PdTeCl (Pmmn) by HSEsol => formation energy -0.56 eV per atom
Bi2Ge2O7 (P-1) by r2SCAN => formation energy -1.59 eV per atom